According to DFT-r2SCAN, Al on N's site in a stack of amorphous HfO2 between TiN(001) electrodes (2.6 Å from the electrode's outer plane at interface 1, at a site bonded to 5 Ti, 8.6×10¹³ per cm²) (remark: one site in one model; the defect moves or rebonds away from this site) has an Al–O bond length, the shortest bond of the Al atom of 1.84 Å and a net atomic charge of Al from Bader analysis of 2.50 e.
At the DFT-r2SCAN level, Al-for-Ti substitution in the TiN(001)/a-Ta2O5/TiN(001) stack (excess O: 5.2 nm⁻²) (electrode plane in contact with the oxide, interface 1, first shell of 5 N + 1 O, defect coverage 8.6×10¹³ cm⁻²) (remark: one site in one model) shows an Al–O bond length, the shortest bond of the Al atom of 1.79 Å and a net atomic charge of Al from Bader analysis of 2.54 e.
At the DFT-r2SCAN level, Al in place of Ti in a stack of (001) monoclinic HfO2 between (001) Ti3AlC electrodes (in the terminating plane of the electrode at interface 1, site with 4 Al, 1 C and 1 O bonded neighbors, sheet density 7.5×10¹³ cm⁻²) (remark: one site in one model) shows an Al–O bond length, the shortest bond of the Al atom of 1.82 Å and a net atomic charge of Al from Bader analysis of 1.52 e.
At the DFT-r2SCAN level, Al on Pt's site in a stack of amorphous HfO2 between Pt(111) electrodes (electrode plane in contact with the oxide, interface 1, first shell of 1 O + 9 Pt, defect coverage 9.9×10¹³ cm⁻²) (remark: one site in one model) shows an Al–O bond length, the shortest bond of the Al atom of 1.82 Å and a net atomic charge of Al from Bader analysis of 2.32 e.